Simulation summary

| Compound | Space group | Case | Theory | Result |
|---|---|---|---|---|
| TaSi6C7 | R3m | N substituting for C (site 2 of 7), 14.3% N | rSCAN | near-Fermi-level density of states (DOS, window half-width ≈ 0.4 eV) 0.153 states/eV per atom |
| BaSrIr2Rh4In8 | P2/m, No. 10 | - | DFT-PBEsol | bulk modulus 77 GPa |